Calculated properties

Within r2SCAN, a (0001)-oriented hexagonal CrOs3 surface in P6_3/mmc, hexagonal is found to have a specific surface energy of 2.82 J m-2.
Within r2SCAN+DMFT at 600 K with a fixed double counting, Ba2MnS3 in Pnma is found to have a magnetic-ion contribution to the states at the poorer edge of the DMFT gap (0 if there is no gap or a wide band sets it) of 27 %.
Within r2SCAN+rVV10, orthorhombic ScAlTe3 in Cmc2_1, orthorhombic is found to have a shear modulus of 16 GPa and a Young's modulus of 41 GPa.
tetragonal Ta4ZnB in P4/mcc, tetragonal (compare: mixture) was studied in RPBE against the same mixture relaxed again, where its RPBE energy relative to the mixture of competing phases equals 9 meV/atom.
monoclinic Mg3TeSe2 in Cc, monoclinic was studied in HSE06, where its theoretical smallest direct gap equals 3.26 eV.
CuFeO3 in R-3 was studied in r2SCAN, where its maximum atomic magnetic moment μ_max equals 3.58 μ_B, its saturation magnetisation μ_0M_s equals 0.72 T and its energetic preference for ferromagnetism over the lowest-lying alternative ordering equals 42 meV per magnetic atom.
a (010)-oriented orthorhombic SrLaAu3 surface in Cmcm, orthorhombic was studied in PBEsol, where its specific surface energy equals 0.76 J m-2.
rhombohedral Mn3GeC in R-3m, rhombohedral was studied in revTPSS, where its magnetic moment per atom equals 0.00 μB per atom.
a (011)-oriented orthorhombic La3Th3Si4 surface in Amm2, orthorhombic was studied in r2SCAN, where its specific surface energy equals 1.15 J m-2.
alpha-manganese(II) molybdate in C2/m, monoclinic was studied in r2SCANh, where its theoretical smallest direct gap equals 3.10 eV, its density equals 4.19 g/cc and its energy relative to competing phases equals 11 meV/atom. As measured, it has a density of 4.05 g/cm³ (α, 297 K, pycnometry).
Within HSE06, monoclinic LaGaTe2 in P2_1/m, monoclinic is found to have a theoretical smallest direct gap of 1.57 eV.
Within r2SCAN, orthorhombic Sc5Al in Cmmm, orthorhombic is found to have a shear modulus of 41 GPa and a Young's modulus of 101 GPa.